First-principles data

RbClF4 (space group P4/m) / r2SCAN / density ρ 2.78 g/cm3 / formation energy with respect to competing phases 32 meV per atom / cohesion energy 2.44 eV atom⁻¹
LaCo6Ni6B6 (space group R-3m) / r2SCAN / modulus of rigidity (G) 121.2 GPa / modulus of elasticity 307 GPa
Li6Cd5 (space group Ibam) / PBEsol / density ρ 4.99 g/cm3 / electronic density of states at the Fermi level N(EF) 0.32 per eV per atom
TiNb2CN2 (space group P-3m1) / isotropic Eliashberg theory in r²SCAN / Tc (isotropic Migdal–Eliashberg) 26.1 K
Ba4P2O (space group I4mm) / HSE06 / calculated bandgap energy 1.27 eV
YBi2O4I (space group P4/mmm) / HSE06 / calculated bandgap energy 2.29 eV
Bi2SiTe4 (space group R-3m) / HSE06 / calculated bandgap energy 0.88 eV
Sc3Be8Si2P6 (space group P-3m1) / r2SCAN / volume per atom 15.1 Å3/atom
La7Lu intermetallic (space group P-6m2) / PBEsol, at 300 K with vibrations / atomic volume at room temperature with phonon contributions (PBEsol) 33.27 Å3/atom
Na2AsH (space group Cmcm) / r2SCAN / calculated Kane energy EP of the lowest direct interband transition 4.99 eV / calculated energy of the absorption threshold above the fundamental gap 0.03 eV
Zr2CHF (space group P3m1) / r²SCAN+rVV10 / solar absorptance of a flat surface 45 % / localized surface plasmon resonance quality factor −ε1/ε2 at 1550 nm 0.00 / 1550 nm reflectivity 61 % / reflectivity difference ΔR between polarisations at λ = 1550 nm 42 points
Ni6GeTe2 (space group I4mm) / r2SCAN (remark: the magnetic order is undecided) / largest local moment 0.15 μB / volume magnetization μ0M 0.02 T / absolute value of the spin polarization at EF 6 % / ferromagnetic stabilization energy relative to the lowest competing magnetic order 0.0 meV per magnetic atom